Computed values

Within GW (G0W0 from r2SCAN), KLiZnSe2 (I-4m2) is found to have a theoretical band gap of 3.39 eV.

Fe3GaSb2 (P6/mmm) was studied in DFT-HSE06, where its theoretical band gap equals 0.00 eV.

Within HSEsol, InAu2Sb (R-3m) (+0.8% uniaxial strain parallel to [1-100]) is found to have a theoretical band gap of 0.00 eV.

Within DFT-HSE06, Zr3RhCu2Al3 (P-62m) is found to have a theoretical band gap of 0.00 eV.

Within AM05, In2Ga3As5 (I-4m2) (remark: doubtful: the gap is so narrow that the bands may be crossed or inverted) is found to have a theoretical band gap of 0.06 eV. In the lab, Ga0.6In0.4As (alloy, F-43m) shows a band gap of 0.9 eV (polycrystal, direct, n-type, extrapolated to 0 K, optical absorption).

Within DFT-HSE06, Rb4K4SeS3 (Pm) is found to have a theoretical band gap of 3.10 eV.

YSc2InN4 (P4/mmm) (+2% biaxial strain in (001), no Poisson relaxation) was studied in DFT (LDA), where its theoretical band gap equals 0.17 eV.

Within rVV10, Pb3Bi2Se6 (R-3m) is found to have a theoretical band gap of 0.35 eV.

MoNiGa (Imma) was studied in DFT (LDA), where its theoretical band gap equals 0.00 eV.

Within DFT-HSE06, LiCdBiF6 (P3) is found to have a theoretical band gap of 6.02 eV.

Within PBEsol+DMFT, ScTi2N3 (P-3m1) (on the lattice of ScHf2N3) is found to have a theoretical band gap of 0.00 eV.

Within HSE12s, Pb2Ge3C (Cm) is found to have a theoretical band gap of 0.00 eV.

PbMg4SeTe4 (I4/mmm) was studied in HISS, where its theoretical band gap equals 1.14 eV.

Rb2NaTlI4 (P2/m) was studied in DSH+SOC, where its theoretical band gap equals 5.00 eV.

ZrTiAg (I4mm) was studied in r2SCAN+SOC, where its theoretical band gap equals 0.00 eV.

Within HISS+SOC, Ga5AsSb4 (I-4m2) (on the lattice of In5AsSb4) is found to have a theoretical band gap of 0.00 eV. When unstrained GaAs0.2Sb0.8 (alloy, F-43m) is measured, the band gap is 0.68 eV (polycrystal, 300 K, optical).